At the sX-LDA level, Li3P (#223) shows a theoretical lowest direct bandgap of 1.317 eV.
According to WC, Ba2CdH6 (P-3m1) has a theoretical lowest direct bandgap of 1.326 eV.